With HSE06+D3(BJ), we obtain for interstitial O near the interface of amorphous HfO2 on monolayer WSe2 (0.2 Å into the monolayer WSe2 from interface 1, bonded to 1 Hf + 1 Se at charge 0, bonded to 3 Hf at charge -2) (remark: one site in one model; one charge is only metastable; the defect moves or rebonds away from this site; not converged with the cell's size; its depth differs with its charge; this method missed its lab check; includes rebonding) an ε_vert(-1 → -2) − E_VBM(monolayer WSe₂) of 1.38 eV, a reorganisation energy released in charge state -2 after vertical charge transition from -1 of 2.67 eV and a configuration coordinate displacement ΔQ for the -1/-2 transition of 26.1 amu^½ Å.